ordered Hf$_{0.5}$Zr$_{0.5}$O$_{2}$ [Pc, monoclinic], Zn-on-Hf substitution ($\mathrm{Zn_{Hf}}$), polar orthorhombic phase, Hf and Zr in alternate (001) planes, charge -1, spin 1/2, about C1 symmetry, nucleus: Zn with 6 O at 2.09 to 2.26 Å, part of the defect, 2.09 Å from the atom with the most spin by HSE (remark: this charge is never the stable one; the isotropic part lacks core polarization) → smallest-magnitude principal value of the ⁶⁷Zn hyperfine tensor -13.3 MHz, principal component of A(⁶⁷Zn) with the second-largest absolute value -14.7 MHz, ⁶⁷Zn A-tensor principal value (largest by magnitude) -15.5 MHz